DFT results

According to r²SCAN, the (01-12) surface of Co2Al (space group P-3m1) has a workfunction of 4.86 eV.
According to r²SCAN, the Cu₇Ag(110) surface (space group Fm3̄m) has a workfunction of 4.48 eV.
According to r²SCAN, the Zr₂Si(211) surface (space group I4/mcm) has a workfunction of 4.00 eV.
At the r²SCAN+rVV10 level, the Sc₂GaP(101) surface (space group Cmcm) shows a workfunction of 4.02 eV.